Computed values

According to transition-state theory on ωB97M-V//r²SCAN+rVV10, HfI4 adsorbed on a full inhibitor layer of (dimethylamino)trimethylsilane (bound by SiMe3(NMe2) + H* → SiC3H9* + C2H7N; 2.5 per nm²) on amorphous HfO2 with 6.7 OH per nm² (1.19 nm² cell) (remark: not checked against measurements; one patch of a glass that a learned potential made; with estimated vibrations) has an Arrhenius activation energy Ea,des for desorption of the intact molecule, T = 250 °C of 1.50 eV, a log10(k_des/s⁻¹) for molecular desorption at 150 °C of 0.7, a log10(k_des/s⁻¹) for molecular desorption at 250 °C of 4.1 and a log10(k_des/s⁻¹) for molecular desorption at 350 °C of 6.4.

At the transition-state theory on rev-vdW-DF2//r²SCAN+rVV10 level, the reaction [C5H4N]* + HfCp2Me2 → Me* + [C5H4N]Hf(C5H5)2Me* (HfCp2Me2 = bis(cyclopentadienyl)dimethylhafnium) at a full inhibitor layer of pyridine (bound by pyridine → C5H4N* + ½ H2; 4.7 per nm²) on bare Cu(111) (1.48 nm² cell, gas at 10 Pa) (remark: not checked against measurements; from a constrained structure, not a true saddle; with estimated vibrations) shows a log10 of the rate constant from the adsorbed state in s⁻¹ at 250 °C of -38.6.

At the rev-vdW-DF2//r²SCAN+rVV10 level, the reaction Ru(tmm)(CO)3 → Ru(tmm)(CO)2* + CO (Ru(tmm)(CO)3 = tricarbonyl(trimethylenemethane)ruthenium) at a full inhibitor layer of butanethiol (bound by BuSH + OH* → C4H9S* + H2O; 5.7 per nm²), less one molecule per cell, on wurtzite CoO(0001) with 5.7 bridging OH per nm² (a model of cobalt's native oxide) (1.40 nm² cell) (remark: not checked against measurements; a higher saddle may lie on the way; this method nearly closes the oxide's gap) shows a ΔE‡ relative to the separated reactants of 3.12 eV, an activation barrier from the adsorbed state of 3.53 eV and a change in transition-state energy on inhibition, inhibited minus uninhibited, most favourable site on each surface of 2.21 eV.

According to transition-state theory on optB88-vdW//r²SCAN+rVV10, tetrakis(dimethylamido)hafnium adsorbed on a full inhibitor layer of CF3C2H4SH (bound by CF3C2H4SH → C3H4SF3* + ½ H2; 5.7 per nm²) on bare Ru(0001) (1.57 nm² cell) (remark: not checked against measurements; with estimated vibrations) has a log10(k_des/s⁻¹) for molecular desorption at 150 °C of 11.8.

At the r²SCAN+rVV10 level, H2 adsorbed on TiN(111) covered by a full O layer sitting where the next N layer would be, one-third H-terminated, with the O-MoOCl3* formed by O-H* + MoOCl4 → O-MoOCl3* + HCl (lateral cell area: 0.93 nm²) (remark: the precursor's own reaction is doubtful) shows a change in surface dipole moment per simulation cell upon adsorption (positive when its positive end faces outward) of -0.01 e Å, an adsorbate-induced work function shift of 0.01 eV, a zero-point energy (ZPE) contribution to the adsorption energy of 0.06 eV and an adsorption entropy ΔS_ads at 250 °C and 1 bar, harmonic approximation of -71 J/(mol K).

At the transition-state theory on r²SCAN+rVV10 level, the reaction MoO2Cl2 → MoO2Cl* + Cl* at a full inhibitor layer of (dimethylamino)trimethylsilane (bound by SiMe3(NMe2) → SiC5H14N* + ½ H2; 2.0 per nm²) on clean (111) surface of rhodium (A = 0.99 nm², P = 10 Pa) (remark: not checked against measurements; r2SCAN+rVV10's magnetism here may be an artefact; the product can fall back, so it assumes a further step that takes 1 s; with estimated vibrations) shows a base-10 logarithm of the per-site net rate in s⁻¹ at 250 °C, assuming no competing reactions of 2.7, a base-10 logarithm of the per-site net rate in s⁻¹ at 400 °C, assuming no competing reactions of 4.0 and a base-10 logarithm of the per-site net rate in s⁻¹ at 550 °C, assuming no competing reactions of 3.2.

According to transition-state theory on optB88-vdW//r²SCAN+rVV10 (no better than guessing on published processes), the initial uptake of dimethylbis(methylcyclopentadienyl)hafnium with no inhibitor on bare Cu(111) versus amorphous Al2O3 with 7.2 OH per nm² (precursor at 10 Pa) (remark: r2SCAN+rVV10 missed its lab check on sticking probabilities; first steps on ideal surfaces, not a film's selectivity; one patch of a glass that a learned potential made; the limits are for a further step that takes 1 s or no time; the slab has a lower form; this approach missed its lab check on selectivity; uptake on Cu(111) may be too high) has a lower limit of the common logarithm of the Cu(111)-to-Al2O3 uptake-rate ratio at 150 °C of -9.1, a lower limit of the common logarithm of the Cu(111)-to-Al2O3 uptake-rate ratio at 250 °C of -8.2, a lower limit of the common logarithm of the Cu(111)-to-Al2O3 uptake-rate ratio at 350 °C of -7.3, an upper bound for the uptake rate on Cu(111) relative to that on Al2O3, as log10, at 150 °C of -5.6, an upper bound for the uptake rate on Cu(111) relative to that on Al2O3, as log10, at 250 °C of -5.7 and an upper bound for the uptake rate on Cu(111) relative to that on Al2O3, as log10, at 350 °C of -5.6.

According to transition-state theory on rev-vdW-DF2//r²SCAN+rVV10, the reaction Ru(tmm)(CO)3 → Ru(tmm)(CO)2* + CO* (Ru(tmm)(CO)3 = tricarbonyl(trimethylenemethane)ruthenium) at a full inhibitor layer of butylphosphonic acid (bound by BuPO3H2 → PC4H10O3* + ½ H2; 5.4 per nm²) on clean (0001) surface of cobalt (A = 1.47 nm², P = 10 Pa) (remark: not checked against measurements; a surface atom is drawn up, over an unknown barrier; from a constrained structure, not a true saddle; with estimated vibrations) has an Arrhenius activation energy of the reaction from the adsorbed state at 250 °C of 4.45 eV, a log10 of the rate constant from the adsorbed state in s⁻¹ at 250 °C of -30.4 and a base-10 logarithm of the reactive sticking coefficient, 250 °C of -46.3.